Calculated properties

We ran r2SCAN on r2SCAN+rVV10 geometries on an O atom (bonded to C and Si, and to Si of the surface) of intact adsorbed Si(OEt)4 on bare Si(100) in the p(2×2) buckled-dimer reconstruction (coverage 0.85 × 10¹⁴ cm⁻²) (remark: at best metastable, as a reacted form is lower) and found that its Bader effective charge of oxygen in the ground state is -1.46 e, its q_Bader(O) with the core hole (hole charge included) is -0.88 e and its Bader electrons gained by the adsorbate upon core-hole creation (overestimates the charge transfer) is 0.18.